Simulation summary

With r2SCAN+U, we obtain for MgNiSi2O6 (C2/c) a compression modulus of 134 GPa.
Calculations on Y2PdCu (P21/m) with r²SCAN yield a compression modulus of 80 GPa.
Calculations on YFe4Si2 (Pnnm) with r²SCAN yield a compression modulus of 135 GPa.
Calculations on Nb5Si (Cmmm, #65) with r²SCAN yield a compression modulus of 180 GPa.
Calculations on kieserite-type MnSeO4·H2O with r2SCAN+U yield a compression modulus of 42 GPa.
Calculations on Zn(N3)2 (C2) with r²SCAN yield a compression modulus of 20 GPa.
Calculations on weberite-type Dy3TaO7 (C222_1, #20) with r²SCAN yield a compression modulus of 155 GPa.
With r²SCAN, we obtain for IrPt3Sn4 (P2/m, #10) a compression modulus of 151 GPa.